Simulation summary

| formula | symmetry | case | functional | remark | conduction band minimum below the vacuum level [eV] | measured |
|---|---|---|---|---|---|---|
| β-TeO₃(11-20) surface | - | 5.1 Å thick | PBE+D4 | - | 7.95 | - |
| In4GaAs2Sb3 | R3m | (11-20) surface, 6.8 Å film | revPBE+D3(BJ) | - | 4.25 | - |
| wurtzite CdS(11-20) surface | - | 8.3 Å thick | PBEsol | - | 4.26 | CdS (P63mc): electron affinity = 4.5 eV (n-type) |
| HfTiO₄(100) surface | No. 31 | 7.8 Å thick | HSEsol | - | 3.06 | - |
| zinc blende SiSn(110) surface | - | 8.6 Å layer with hydrogen surface passivation | HSE06@PBE | - | 3.17 | - |
| rhombohedral BiI₃ | No. 148 | two-dimensional crystal, 3-layer | r2SCAN+rVV10 | - | 3.91 | - |
| W₂MoS₆ | - | neutral Mo-on-S antisite defect (Mo_S) (next to 2 Mo and 1 W) in a sheet, 27-atom simulation cell | PBEsol | doubtful | 4.86 | - |
| Bi₂Sb₂SeSTe₄ | No. 8 | two-dimensional crystal, number of layers: 1 | PBE+D3(BJ) | doubtful | 4.77 | - |
| Ba₂SnO₄ | - | (001)-oriented slab, approx. thickness 13 Å, Sr instead of the outermost Ba | HSE06@PBE | - | 1.66 | - |
| α-cristobalite-like CO2 | P41212 | (100) surface, 10.2 Å film | PBE | - | 4.21 | - |
| In₂SeS | No. 8 | two-dimensional crystal, number of layers: 1 | PBE+D3(BJ) | doubtful | 4.39 | - |
| rock-salt YN | Fm-3m | (001) surface, 22.1 Å film | PBE | - | 3.07 | - |